PBEsol gives SrSeO$_4$ (001) in Cmcm (11.3-Å-thick slab) an ionization potential of 7.26 eV.
HSE06 gives BaPt$_3$ (11$\bar{2}$0) in R$\bar{3}$m (6.8-Å-thick slab) a work function of 3.68 eV.
PBEsol gives WRu$_2$ (001) in I4$_1$/amd (11.7-Å-thick slab) a surface energy of 3.58 J/m².
HSE06 predicts that a (110)-cut slab of Sc$_3$GaO (≈13-Å-thick layer with the outermost Sc substituted by Y, indices in the ordered crystal's lattice basis) has an average DOS within approximately ±0.2 eV of the Fermi level of 0.493 states/eV per atom.
PBEsol gives the (11-20) surface of BaPdZn2 in R3m (6.6 Å film) a work function of 3.03 eV.
AM05 gives O substituting for N in Ga7N3As4 in R3 (1 in 6) (remark: doubtful) a calculated largest spacing between adjacent energy levels near the Fermi level of 0.239 eV.
PBEsol predicts that Ga substituting for Zn in MgNi4Zn in F-43m (1 in 4) has an average DOS within approximately ±0.4 eV of the Fermi level of 0.960 states/eV per atom.
AM05 gives ScMo2Al4 in I4/mmm an average DOS within approximately ±0.4 eV of the Fermi level of 0.495 states/eV per atom.